DFT results

1. interstitial H in amorphous InGaZnO4 (cooled at 3 K/ps), mean over sites: DD-PBE0 + transition-state theory with r2SCAN prefactors (remark: a learned potential made the glass; not checked against measurements) order of magnitude (log10) of the per-second rate at which the proton moves to another O by its lowest-barrier hop at 100 °C, charge state +1 4.8, order of magnitude (log10) of the per-second rate at which the proton moves to another O by its lowest-barrier hop at 250 °C, charge state +1 7.1, order of magnitude (log10) of the per-second rate at which the proton moves to another O by its lowest-barrier hop at 400 °C, charge state +1 8.3
2. a-GaZnO (Ga:Zn = 1:5), O atom (bonded to 1 Ga and 2 Zn; 3.10 Å from the defect) at an O vacancy (charge 0; the missing O was bonded to 1 Ga and 2 Zn; nearest metals Ga at 1.6 Å, Zn at 1.7 Å, Zn at 2.4 Å, Zn at 2.8 Å and Zn at 2.8 Å): LAK on r2SCAN geometries (remark: such values missed their lab check; a learned potential made the glass) oxygen-17 quadrupolar coupling C_Q -3.98 MHz
3. rutile TiO2 with 1 Al for Ti and 1 interstitial H in 8 formula units, lowest arrangement found, (110) film at 0% biaxial strain, space group P1, the ideal rutile cell's axes a ≤ b: PBEsol (remark: not checked against measurements) cell parameter a 4.526 Å, cell length b 4.648 Å, cell length c 2.935 Å, volume per formula unit 30.87 Å³, maximum absolute deviation of the lattice angles α, β, γ from 90° 0.8 °
4. clean (100)-oriented TiN surface, reaction RuCp2 → C10H9Ru* + H* (by C-H scission, on the surface's metal atoms; RuCp2 = bis(cyclopentadienyl)ruthenium) at a full inhibitor layer of 3-hexyne (bound by hexyne → C6H9* + ½ H2; 2.8 per nm²), less one molecule per cell,, surface cell area 1.78 nm²: rev-vdW-DF2//r2SCAN+rVV10 (remark: not checked against measurements) transition-state level, with the zero of energy at the separated reactants 1.00 eV, activation barrier from the adsorbed state 1.78 eV, TS energy on the inhibited surface relative to that on the uninhibited surface, each at its best site 0.17 eV, final-state energy with products adsorbed, relative to reactants at infinite separation 0.42 eV
5. a-GaZnO (Ga:Zn = 5:1), Ga atom (neighbours O at 1.88, 1.91, 1.96 and 2.04 Å; H at 1.71 Å; nearest metal Ga at 2.89 Å; 1.71 Å from the defect) at an O vacancy holding one H (charge 0; as H on metal; the missing O was bonded to 3 Ga; nearest metals Ga at 1.7 Å, Ga at 1.9 Å, Ga at 2.1 Å, Ga at 3.4 Å and Ga at 3.5 Å): HSE06 on r2SCAN geometries (remark: not checked against measurements; a learned potential made the glass; it may ionize in a larger cell; this method's Ga and In couplings were 30 to 70% too small in two measured radicals; the isotropic part lacks core polarization; this form is never the stable one in HSE06) ⁶⁹Ga Fermi-contact hyperfine constant 738 MHz, principal hyperfine parameter A_ii(⁶⁹Ga), smallest by absolute value 704 MHz, principal ⁶⁹Ga hyperfine coupling constant of intermediate magnitude 706 MHz, largest-magnitude principal value of the ⁶⁹Ga hyperfine tensor 804 MHz
6. gaseous Ge(SiH3)⁻, triplet, anion of: (silyl)germanium: PBE0-D3(BJ)//ωB97X-D3(BJ) (remark: the singlet is spin-contaminated, so the true gap is probably about twice this) triplet-to-singlet electronic energy change 0.24 eV
7. gas-phase reaction GeCl(NH2)3 → GeCl(NH2)2 + NH2: r2SCAN-D4//PBE0-D3(BJ) (remark: not checked against measurements) bond dissociation enthalpy at 298 K 336.2 kJ mol⁻¹
8. 2H-tungsten(IV) selenide (P63/mmc), complex of a W-site vacancy and an interstitial H atom, 2H polytype, at the measured lattice, charge -1, C2v symmetry, atom: the defect's H, with 2 W as neighbours: r2SCAN (remark: the ground state's spin is unsure; may depend on the cell's size and k-points) highest local vibrational mode (LVM) frequency with only this atom allowed to move 1281 1/cm, second-highest vibrational wavenumber from the single-atom partial Hessian (all other atoms frozen) 1254 1/cm, Einstein wavenumber along the softest principal axis (all other atoms fixed) 796 1/cm
9. h-boron nitride, N antisite on the B site, at the measured lattice, charge 0, atom: B with 3 N at 1.44 to 1.45 Å, 2.5 Å from the defect: r2SCAN ground-state partial charge on boron from Bader analysis 2.21 e, Bader charge difference Δq of B (defective minus pristine crystal) -0.01 e
10. the gas-phase reaction Zn(iPr)2 → Zn(iPr) + iPr: a collision-limit estimate on CCSD(T)//PBE0-D3(BJ) (remark: not checked against measurements) maximum possible log10 k∞ at 200 °C, k∞ in s⁻¹ -9.7, maximum possible log10 k∞ at 300 °C, k∞ in s⁻¹ -4.6, maximum possible log10 k∞ at 400 °C, k∞ in s⁻¹ -0.9
11. bare Ru(0001), reaction [C2H2N3]H* + HfCp(NMe2)3 → [C2H2N3]Hf(C5H5)(NMe2)2* + HNMe2 (HfCp(NMe2)3 = (cyclopentadienyl)tris(dimethylamido)hafnium) at a full inhibitor layer of 1,2,4-triazole (bound by triazole → C2H3N3*; 3.8 per nm²), less one molecule per cell,, 1.57 nm² cell, gas at 10 Pa: transition-state theory on optB88-vdW//r2SCAN+rVV10 (remark: not checked against measurements; an unconfirmed saddle; with estimated vibrations) activation energy for reaction out of the adsorbed state from the Arrhenius equation at 250 °C 0.48 eV, log10 k_fwd (k_fwd in s⁻¹, adsorbed reactant) at 250 °C 3.7, log10 of the rate constant of the reverse reaction in s⁻¹ at 250 °C 6.9, log10 of the reactive uptake coefficient at 250 °C -4.0
12. elemental silicon (Si), substitutional Ag, charge -1, spin 1, about C3v symmetry, nucleus: Si with 4 Si at 2.35 to 2.36 Å, 6.02 Å from the atom with the most spin, mean of 3 alike: r2SCAN on HSE06 geometries (remark: the ground state is unsure) Voronoi atomic spin population ρ 0.021 electrons